[DFT (r2SCAN)] CuAu-ordered copper gallium diselenide: formation energy = -0.57 eV per atom; vs observed: CuGaSe2 (I-42d): formation enthalpy = -316.6 kJ/mol
[DFT (r2SCAN)] Mg2SnO4 (magnesium orthostannate) in No. 36: formation energy = -2.42 eV per atom
[r²SCAN+D3(BJ)] SiGeN2O in P21 (remark: doubtful: it includes the strain energy of another functional's geometry): formation energy = -1.27 eV per atom
[hybrid DFT (HSE06)] AgGa2PSe2 in I-4m2 (remark: doubtful: it includes the strain energy of another functional's geometry): formation energy = -0.53 eV per atom
[hybrid DFT (HSE06)] Ag2TlPO4 in No. 121: formation energy = -1.30 eV per atom
[BLYP] CaYPt4In2 in No. 187: formation energy = -0.95 eV per atom
[SevenNet-l3i5 (machine-learned potential)] CdHg4Se2STe2 in Cm: formation energy = -0.23 eV per atom
[WC] Nb3Ru in Fm-3m: formation energy = -0.21 eV per atom
[SOGGA] CaPdCuZn in No. 160: formation energy = -0.32 eV per atom
[DFT (LDA)] SnAs4Se7 in No. 164 (remark: doubtful: it includes the strain energy of another functional's geometry): formation energy = -0.16 eV per atom
[optPBE-vdW] Hg3BeSe2Te2 in No. 160: formation energy = -0.09 eV per atom
[hybrid DFT (HSE06)] LiIrS2 in No. 166: formation energy = -0.86 eV per atom